Computed values

The point defect Cu_Si in 3C-silicon carbide (neutral, 3 unpaired electrons, 1e20 defects/cm³) was studied in HSE06 (partly with r²SCAN force constants) + T-matrix and Boltzmann transport (remark: the same calculation in r2SCAN missed its lab check; leaves out scattering by the defect's spin or reorientation; from a small supercell, whose images affect the defect strongly), where its average rate of phonon scattering by defects at 2 THz equals 0.26 ns⁻¹, its average rate of phonon scattering by defects at 3 THz equals 2.1 ns⁻¹, its average rate of phonon scattering by defects at 4 THz equals 19 ns⁻¹, its average rate of phonon scattering by defects at 6 THz equals 160 ns⁻¹, its average rate of phonon scattering by defects at 8 THz equals 72 ns⁻¹ and its average rate of phonon scattering by defects at 12 THz equals 110 ns⁻¹.